1. BaRh4Si4 [I4/m]: r2SCAN 5p-projected electron count per Ba site in the occupied bands 6.0, Ba 5p-band center vs. E$_F$ (occupied states) -13.56 eV, 4d-projected electron count per Rh site in the occupied bands 8.4, Rh 4d-band center vs. E$_F$ (occupied states) -3.18 eV, 3p-projected electron count per Si site in the occupied bands 2.8, Si 3p-band center vs. E$_F$ (occupied states) -3.99 eV
2. monoclinic Cs$_4$UO$_2$(CO$_3$)$_3$ [C2/c]: r2SCAN 5p-projected electron count per Cs site in the occupied bands 5.9, occupied Cs 5p band centre relative to the VBM -6.24 eV, 6d-projected electron count per U site in the occupied bands 1.7, occupied U 6d band centre relative to the VBM -3.55 eV, 5f-projected electron count per U site in the occupied bands 2.5, occupied U 5f band centre relative to the VBM -1.68 eV
3. triclinic Li$_4$Co$_3$OF$_{11}$ [P1]: r2SCAN+U 3d-projected electron count per Co site in the occupied bands 6.7, occupied Co 3d band centre relative to the VBM -4.37 eV, 2p-projected electron count per O site in the occupied bands 5.0, occupied O 2p band centre relative to the VBM -2.02 eV, 2p-projected electron count per F site in the occupied bands 5.7, occupied F 2p band centre relative to the VBM -2.44 eV
4. triclinic C$_4$H$_3$Cl$_4$O$_4$Rb [P$\bar{1}$]: r2SCAN+rVV10 2p-projected electron count per O site in the occupied bands 4.7, occupied O 2p band centre relative to the VBM -3.20 eV, 3p-projected electron count per Cl site in the occupied bands 5.1, occupied Cl 3p band centre relative to the VBM -2.17 eV
5. cubic Ho$_6$Mn$_{23}$ intermetallic [Fm$\bar{3}$m]: r2SCAN 5d-projected electron count per Ho site in the occupied bands 2.3, Ho 5d-band center vs. E$_F$ (occupied states) -2.00 eV, 3d-projected electron count per Mn site in the occupied bands 5.6, Mn 3d-band center vs. E$_F$ (occupied states) -3.06 eV
6. rhombohedral magnesium manganese oxide Mg$_8$Mn$_3$O$_{11}$ [R$\bar{3}$m]: r2SCAN+U 3d-projected electron count per Mn site in the occupied bands 5.2, occupied Mn 3d band centre relative to the VBM -2.60 eV, 2p-projected electron count per O site in the occupied bands 5.5, occupied O 2p band centre relative to the VBM -3.51 eV
7. monoclinic SnSbBS$_4$ [P2$_1$]: r2SCAN+rVV10 5s-projected electron count per Sn site in the occupied bands 1.8, occupied Sn 5s band centre relative to the VBM -5.12 eV, 5p-projected electron count per Sn site in the occupied bands 1.7, 5s-projected electron count per Sb site in the occupied bands 1.8, occupied Sb 5s band centre relative to the VBM -8.12 eV, 5p-projected electron count per Sb site in the occupied bands 2.4
8. tetragonal Sc$_3$Pd$_{12}$Bi intermetallic [P4/mmm]: r2SCAN 6p-projected electron count per Bi site in the occupied bands 2.9, Bi 6p-band center vs. E$_F$ (occupied states) -4.67 eV
9. triclinic calcium yttrium vanadium oxide CaY$_2$VO$_6$ [P1]: r2SCAN+U 4d-projected electron count per Y site in the occupied bands 1.2, occupied Y 4d band centre relative to the VBM -3.74 eV, 3d-projected electron count per V site in the occupied bands 2.9, occupied V 3d band centre relative to the VBM -3.44 eV, 2p-projected electron count per O site in the occupied bands 5.0, occupied O 2p band centre relative to the VBM -3.16 eV
10. FePd2F8 [C2/m]: r2SCAN+U 3d-projected electron count per Fe site in the occupied bands 5.5, Fe 3d-band center vs. E$_F$ (occupied states) -7.41 eV, 4d-projected electron count per Pd site in the occupied bands 8.1, Pd 4d-band center vs. E$_F$ (occupied states) -2.65 eV, 2p-projected electron count per F site in the occupied bands 5.6, F 2p-band center vs. E$_F$ (occupied states) -4.76 eV
11. tetragonal Tl$_4$CdV$_5$O$_{15}$Cl [P4]: r2SCAN 6s-projected electron count per Tl site in the occupied bands 1.9, occupied Tl 6s band centre relative to the VBM -2.36 eV, 6p-projected electron count per Tl site in the occupied bands 0.5, occupied Tl 6p band centre relative to the VBM -2.61 eV, 4d-projected electron count per Cd site in the occupied bands 9.9, occupied Cd 4d band centre relative to the VBM -6.32 eV
12. hexagonal cesium platinum arsenide Cs$_5$PtAs$_2$ [P6$_3$/mmc]: r2SCAN+rVV10 5p-projected electron count per Cs site in the occupied bands 5.9, Cs 5p-band center vs. E$_F$ (occupied states) -10.36 eV, 5d-projected electron count per Pt site in the occupied bands 9.2, Pt 5d-band center vs. E$_F$ (occupied states) -2.42 eV, 4s-projected electron count per As site in the occupied bands 1.8, As 4s-band center vs. E$_F$ (occupied states) -9.88 eV
13. tetragonal Ca$_2$CoIr$_3$Ga$_4$ intermetallic [P$\bar{4}$m2]: r2SCAN 4p-projected electron count per Ga site in the occupied bands 2.3, Ga 4p-band center vs. E$_F$ (occupied states) -3.32 eV
14. monoclinic thallium lanthanum scandium oxide TlLa$_2$ScO$_6$ [P2$_1$/c]: r2SCAN 6s-projected electron count per Tl site in the occupied bands 0.7, occupied Tl 6s band centre relative to the VBM -5.46 eV, 6p-projected electron count per Tl site in the occupied bands 0.7, occupied Tl 6p band centre relative to the VBM -2.81 eV, 5d-projected electron count per La site in the occupied bands 1.2, occupied La 5d band centre relative to the VBM -2.24 eV
15. orthorhombic yttrium cobalt germanide Y$_2$Co$_3$Ge$_4$ [Cmce]: r2SCAN 4d-projected electron count per Y site in the occupied bands 2.3, Y 4d-band center vs. E$_F$ (occupied states) -2.91 eV, 3d-projected electron count per Co site in the occupied bands 7.9, Co 3d-band center vs. E$_F$ (occupied states) -1.86 eV, 4s-projected electron count per Ge site in the occupied bands 1.4, Ge 4s-band center vs. E$_F$ (occupied states) -8.97 eV
16. tetragonal La$_2$Ir$_3$GaAl$_4$ intermetallic [P$\bar{4}$m2]: r2SCAN 4s-projected electron count per Ga site in the occupied bands 1.0, Ga 4s-band center vs. E$_F$ (occupied states) -7.31 eV, 4p-projected electron count per Ga site in the occupied bands 2.4, Ga 4p-band center vs. E$_F$ (occupied states) -3.46 eV, 3p-projected electron count per Al site in the occupied bands 2.0, Al 3p-band center vs. E$_F$ (occupied states) -3.51 eV
17. Ag2HgOCl2 [Cmc21]: r2SCAN 4d-projected electron count per Ag site in the occupied bands 9.9, occupied Ag 4d band centre relative to the VBM -2.17 eV, 5d-projected electron count per Hg site in the occupied bands 9.7, occupied Hg 5d band centre relative to the VBM -6.13 eV, 2p-projected electron count per O site in the occupied bands 5.1, occupied O 2p band centre relative to the VBM -3.50 eV
18. CrNbMoO₆ [C2/c]: r2SCAN+U 3d-projected electron count per Cr site in the occupied bands 4.1, occupied Cr 3d band centre relative to the VBM -2.99 eV, 4d-projected electron count per Nb site in the occupied bands 2.5, occupied Nb 4d band centre relative to the VBM -5.36 eV, 4d-projected electron count per Mo site in the occupied bands 3.7, occupied Mo 4d band centre relative to the VBM -3.96 eV
19. monoclinic Rh$_2$Zn$_6$Ga intermetallic [C2/m]: r2SCAN 4d-projected electron count per Rh site in the occupied bands 8.7, Rh 4d-band center vs. E$_F$ (occupied states) -2.60 eV, 3d-projected electron count per Zn site in the occupied bands 10, Zn 3d-band center vs. E$_F$ (occupied states) -7.78 eV, 4s-projected electron count per Ga site in the occupied bands 1.4, Ga 4s-band center vs. E$_F$ (occupied states) -7.47 eV
20. rhombohedral ordered Cs$_{0.8}$Rb$_{0.2}$H [R$\bar{3}$m]: r2SCAN+rVV10 5p-projected electron count per Cs site in the occupied bands 6.0, occupied Cs 5p band centre relative to the VBM -8.44 eV, 4p-projected electron count per Rb site in the occupied bands 6.0, occupied Rb 4p band centre relative to the VBM -10.75 eV, 1s-projected electron count per H site in the occupied bands 1.6, occupied H 1s band centre relative to the VBM -0.68 eV
21. monoclinic silver uranium bromide AgUBr$_5$ [C2/c]: r2SCAN+rVV10 4d-projected electron count per Ag site in the occupied bands 9.9, occupied Ag 4d band centre relative to the VBM -3.04 eV, 6d-projected electron count per U site in the occupied bands 2.2, 5f-projected electron count per U site in the occupied bands 2.9, occupied U 5f band centre relative to the VBM -0.73 eV, 4p-projected electron count per Br site in the occupied bands 5.2
22. orthorhombic C$_2$H$_{14}$N$_6$O$_6$P$_2$Zn [Fdd2]: r2SCAN+rVV10 3d-projected electron count per Zn site in the occupied bands 9.9, occupied Zn 3d band centre relative to the VBM -4.13 eV, 2p-projected electron count per C site in the occupied bands 1.8, occupied C 2p band centre relative to the VBM -5.89 eV, 3p-projected electron count per P site in the occupied bands 1.5, occupied P 3p band centre relative to the VBM -5.25 eV
23. orthorhombic lanthanum manganese antimonide LaMnSb$_3$ [Pbcm]: r2SCAN+rVV10 5s-projected electron count per Sb site in the occupied bands 1.7, Sb 5s-band center vs. E$_F$ (occupied states) -9.42 eV, 5p-projected electron count per Sb site in the occupied bands 3.5, Sb 5p-band center vs. E$_F$ (occupied states) -2.87 eV
24. Li2CaSiSe4 [I-42m]: r2SCAN 3p-projected electron count per Si site in the occupied bands 2.3, 4p-projected electron count per Se site in the occupied bands 5.0, occupied Se 4p band centre relative to the VBM -2.25 eV
25. monoclinic ordered Mg$_{0.5}$Zn$_{1.5}$Rh [P2$_1$/m]: r2SCAN 4d-projected electron count per Rh site in the occupied bands 8.9, Rh 4d-band center vs. E$_F$ (occupied states) -2.11 eV, 3d-projected electron count per Zn site in the occupied bands 10, Zn 3d-band center vs. E$_F$ (occupied states) -7.18 eV
26. orthorhombic Mg$_2$Rh$_3$Sn intermetallic [Cmmm]: r2SCAN 4d-projected electron count per Rh site in the occupied bands 8.7, Rh 4d-band center vs. E$_F$ (occupied states) -2.25 eV, 5s-projected electron count per Sn site in the occupied bands 1.3, Sn 5s-band center vs. E$_F$ (occupied states) -8.56 eV, 5p-projected electron count per Sn site in the occupied bands 2.8, Sn 5p-band center vs. E$_F$ (occupied states) -4.12 eV
27. Ba2SrBiO6 [R-3]: r2SCAN 5p-projected electron count per Ba site in the occupied bands 5.9, Ba 5p-band center vs. E$_F$ (occupied states) -10.48 eV, 6s-projected electron count per Bi site in the occupied bands 0.9, Bi 6s-band center vs. E$_F$ (occupied states) -7.74 eV, 6p-projected electron count per Bi site in the occupied bands 1.1, Bi 6p-band center vs. E$_F$ (occupied states) -3.17 eV
28. monoclinic barium aluminum germanide BaAl$_3$Ge$_2$ [C2/m]: r2SCAN 4p-projected electron count per Ge site in the occupied bands 3.3, Ge 4p-band center vs. E$_F$ (occupied states) -2.96 eV
29. monoclinic In$_3$O$_4$F [Cc]: r2SCAN 5s-projected electron count per In site in the occupied bands 0.5, occupied In 5s band centre relative to the VBM -4.51 eV, 5p-projected electron count per In site in the occupied bands 0.7, occupied In 5p band centre relative to the VBM -2.85 eV, 2p-projected electron count per O site in the occupied bands 4.9, occupied O 2p band centre relative to the VBM -1.64 eV
30. monoclinic Na$_3$Ag(CO$_3$)$_2$ [C2/m]: r2SCAN 4d-projected electron count per Ag site in the occupied bands 9.9, occupied Ag 4d band centre relative to the VBM -2.16 eV, 2p-projected electron count per C site in the occupied bands 1.4, occupied C 2p band centre relative to the VBM -7.01 eV, 2p-projected electron count per O site in the occupied bands 4.9, occupied O 2p band centre relative to the VBM -4.10 eV
31. hexagonal Ni$_3$InSn$_5$ intermetallic [P6/mmm]: r2SCAN 5s-projected electron count per Sn site in the occupied bands 1.5, Sn 5s-band center vs. E$_F$ (occupied states) -7.39 eV, 5p-projected electron count per Sn site in the occupied bands 2.6, Sn 5p-band center vs. E$_F$ (occupied states) -3.61 eV
32. LaNiRu2Ga4 [R-3m]: r2SCAN 5d-projected electron count per La site in the occupied bands 2.1, La 5d-band center vs. E$_F$ (occupied states) -1.86 eV, 4f-projected electron count per La site in the occupied bands 0.1, La 4f-band center vs. E$_F$ (occupied states) -1.39 eV, 3d-projected electron count per Ni site in the occupied bands 8.9, Ni 3d-band center vs. E$_F$ (occupied states) -1.97 eV